{"compound": "bcc Mo Σ5 (310)[001] symmetrical tilt grain boundary with Y impurity", "system": "area per solute atom of 0.78 nm²", "method": "RPBE", "remark": "the same calculation in r2SCAN missed its lab check", "lowest segregation energy, referenced to a substitutional site in bulk Mo (negative values favour segregation) [eV]": -1.02}